DFT results

Task: estimate the r2SCAN meta-GGA result for HoPr2Si2 (space group #127).
Answer: E_f -0.76 eV per atom

Task: estimate the r2SCAN+rVV10 result for Mg2Sr2P3 (space group #12).
Answer: E_f -1.16 eV per atom

Q: What does HSE06 hybrid DFT give for Ta3O8 (space group Pmc21)?
A: The E_f is -2.69 eV per atom.

Q: What does r2SCAN+rVV10 give for Sm2C3N6 (space group #12)?
A: The E_f is -0.95 eV per atom.

Q: What does r2SCAN+rVV10 give for Hg5Tl2Te8 (space group #119)?
A: The E_f is -0.16 eV per atom.

Q: What does r2SCAN meta-GGA give for ordered Hf0.75Zr0.25O2 (space group #2)?
A: The E_f is -3.82 eV per atom.

Q: What does r2SCAN+rVV10 give for LaMg5Ga2 (space group Immm)?
A: The E_f is -0.29 eV per atom.

Task: estimate the r2SCAN meta-GGA result for Ti5NbC3 (space group C2/m).
Answer: E_f -0.71 eV per atom

Task: estimate the optB86b-vdW result for PdTa2S6 (space group #12).
Answer: E_f -0.92 eV per atom

Q: What does r2SCAN meta-GGA give for PdGe2 (space group #140)?
A: The E_f is -0.06 eV per atom.

Q: What does r2SCAN meta-GGA give for GaOsSc2 (space group #123)?
A: The E_f is -0.64 eV per atom.

Task: estimate the r2SCANh result for Sc18Mo2O36S (space group #147).
Answer: E_f -3.42 eV per atom

Q: What does r2SCAN meta-GGA give for Al2Cu4Ca (space group #139)?
A: The E_f is -0.25 eV per atom.

Task: estimate the r2SCAN meta-GGA result for OsCd16Hg15O16Se16 (space group #1).
Answer: E_f -0.60 eV per atom

Q: What does r2SCAN meta-GGA give for MoZrN (space group #129)?
A: The E_f is -1.28 eV per atom.

Task: estimate the r2SCAN+rVV10 result for chalcopyrite AgInS2 (space group I-42d).
Answer: E_f -0.56 eV per atom